First-principles data

* a free-standing (100) film of 6 cation layers cut from non-polar orthorhombic (Pbcn) HfO2, indexed on a 4.9 × 5.7 × 5.2 Å cell, with 1 × (O replaced by NH) on each face per 30 Å² cell: LDA on r2SCAN+rVV10 geometries (remark: not checked against measurements) surface energy σ (mean of both faces, relative to the crystal and free NH3 and H2O at 0 K) 2.84 J/m^2, E_form referenced to monoclinic P21/c bulk and free molecular NH₃ and H₂O at 0 K 1062.1 meV per cation, relative energy of the parent bulk polymorph, referenced to bulk monoclinic P21/c 184.9 meV per cation, surface functionalization energy per O replaced by NH (from the bare film, reactant NH₃, byproduct H₂O, negative if downhill) 1.323 eV
* fluorine-passivated α-Al₂O₃(0001) with 15.3 fluorine atoms per nm², ligand transfer F* + Ga(CH3)3 → CH3* + GaF(CH3)2, which hands CH3 to a top Al atom (originally bonded to 3 O and 3 F), surface area of 1.37 nm² per cell: r2SCAN+rVV10 (remark: this method missed its lab check on barriers) energy barrier from the adsorbed state 1.64 eV, energy of the TS referenced to the separated reactants 1.24 eV
* amorphous Ti42C17N41, without spin: PBEsol on rescaled r2SCAN cells (remark: not checked against measurements; a learned potential made the glass) volumetric mass density 4.35 g/cc
* diamond (C): HSE06 (as a correction to r2SCAN forces) a-axis length 3.543 Å [lab value: a = 3.567 Å (diamond, 298 K, recovered after high-pressure laser heating, powder XRD)]